DFT results

r2SCAN with the coupling to phonons predicts that monoclinic Y2Ta3Ge4 (P21/c, no. 14) has an electronic heat capacity coefficient γel (r2SCAN functional) of 11.55 mJ/(mol K²).
DFT (r2SCAN) predicts that a (114)-oriented surface of tetragonal CuAuAl2Te4 (I-42m, no. 121) (remark: perhaps lowered by a distortion) has an E_surf of 0.35 J/m².